First-principles data

PW6B95-D3(BJ)//ωB97X-D3(BJ) run on intermediate in the gas-phase formation of Zn(CH₃)Cl and Al(CH₃)₂Cl from ZnCl₂ and Al(CH₃)₃ via ligand exchange, singlet state, after bond formation but before bond cleavage (remark: not checked against measurements) finished: relative enthalpy at 298 K (vs. separated reactants) = -96.6 kJ/mol
r2SCAN-D4//ωB97X-D3(BJ) run on reactant complex of the gas-phase protolysis CuCl + (CH3)2NNH2 → Cu(CH3N(CH3)NH) + HCl, S = 0 (remark: not checked against measurements) finished: relative enthalpy at 298 K (vs. separated reactants) = -189.9 kJ/mol
PW6B95-D3(BJ)//ωB97X-D3(BJ) run on product adduct in the gas-phase ligand-exchange reaction of SnCl₂ with Si₂H₆ to give SnHCl and SiH₃SiH₂Cl, S = 0 (remark: not checked against measurements) finished: relative enthalpy at 298 K (vs. separated reactants) = 25.7 kJ/mol
PBE0-D3(BJ)//ωB97X-D3(BJ) run on the reactant complex of the gas-phase ligand exchange Rh(CH2CHCHCH2)Cp + AlH3 → RhH(CH2CHCHCH2) + AlH2Cp, singlet (remark: not checked against measurements) finished: relative enthalpy at 298 K (vs. separated reactants) = -108.0 kJ/mol
ωB97M-V//ωB97X-D3(BJ) run on intermediate in the gas-phase formation of MoOClF₃ and AlCl₂F from MoOF₄ and AlCl₃ via ligand exchange, singlet state, after bond formation but before bond cleavage (remark: not checked against measurements) finished: relative enthalpy at 298 K (vs. separated reactants) = -106.7 kJ/mol
PBE0-D3(BJ)//ωB97X-D3(BJ) run on reactant complex of the gas-phase reaction Ti(N(CH3)2)4 + Si(OH)(NH2)3 → Ti(OSi(NH2)3)(N(CH3)2)3 + HN(CH3)2, singlet; second reactant: a molecular model of a silanol on nitride; surface modeled: silicon nitride (remark: not checked against measurements) finished: relative enthalpy at 298 K (vs. separated reactants) = -38.4 kJ/mol
PW6B95-D3(BJ)//ωB97X-D3(BJ) run on reactant complex of the gas-phase reaction Hf(N(CH3)2)4 + cyclo[NHSiH2NHSiH2] → Hf(cyclo[NSiH2NHSiH2])(N(CH3)2)3 + HN(CH3)2, singlet; second reactant: a molecular model of a silazane ring of two Si; surface modeled: silicon nitride (remark: not checked against measurements; a structure keeps a stray imaginary mode) finished: relative enthalpy at 298 K (vs. separated reactants) = -86.4 kJ/mol
ωB97M-V//ωB97X-D3(BJ) run on product complex (PC) for RuOF₄ + N₂H₄ → RuO(NH₂NH)F₃ + HF (protolysis, gas phase), S = 0 (remark: not checked against measurements; spin-contaminated) finished: relative enthalpy at 298 K (vs. separated reactants) = -186.9 kJ/mol